Formula, Symmetry, System, Method, Remark, "Shift of the defect formation energy on -1.5% hydrostatic volume change, q = -1, Fermi level pinned at the valence band maximum [meV]"
4H-SiC, P63mc, "vanadium (V, which isn't a vacancy) on Si's site next to a vacancy of C, in its lowest form at each charge", HSE06 hybrid DFT, it may have changed its form; not checked against measurements, -35